Calculated properties

Task: estimate the r²SCAN+rVV10 result for non-polar orthorhombic (Pbcn) Hf0.75Zr0.25O2 with Ba on 3.12% of the cation sites and compensating vacancies on 1.56% of the O sites (stress-free, one quasi-random Hf23Zr8BaO63 cell).
Answer: CN_eff(Ba) 6.2, average bond length lav of Ba 2.596 Å, CN_eff(Hf) 5.8, average bond length lav of Hf 2.079 Å, CN_eff(Zr) 5.6 and average bond length lav of Zr 2.091 Å

Task: estimate the r²SCAN+rVV10 result for a SrTiO3–BaZrO3 perovskite superlattice with (111) orientation (fully relaxed I-4 cell, repeat of 1 + 1 cation layers) (remark: not checked against measurements; its symmetry isn't settled).
Answer: CN_eff(Ba) 11.8, maximum Ba displacement from the ideal position 0.00 Å, mean distance between zirconium and its coordinating neighbours 2.089 Å, shortest Zr bond length 2.089 Å, CN_eff(Zr) 6 and maximum Zr displacement from the ideal position 0.00 Å

Q: What does r²SCAN+rVV10 give for t-phase Hf0.5Zr0.5O2 (space group P42/nmc) with 6.25 cation% Ba and 12.5 cation% Nb (fully relaxed, single Hf13Zr13Nb4Ba2O64 SQS) (remark: the tetragonal cell is distorted, and is tetragonal only on average)?
A: The CN_eff(Ba) is 7.8, the average bond length lav of Ba is 2.549 Å, the CN_eff(O) is 3.0 and the average bond length lav of O is 2.109 Å.

Task: estimate the r²SCAN+rVV10 result for antipolar orthorhombic (Pbca) Hf0.5Zr0.5O2 with Ba on 6.25% of the cation sites and compensating vacancies on 3.12% of the O sites (clamped to the polar phase's (001) plane at +2% biaxial strain, in its own lowest orientation, one quasi-random Hf15Zr15Ba2O62 cell).
Answer: CN_eff(Ba) 7.1, average bond length lav of Ba 2.651 Å, CN_eff(Hf) 6.6, average bond length lav of Hf 2.133 Å, CN_eff(Zr) 6.4 and average bond length lav of Zr 2.150 Å